Calculated properties

ScRbS₂ (space group R3̄m, rhombohedral) by r2SCAN+rVV10 => magnetic moment 0.00 μB per atom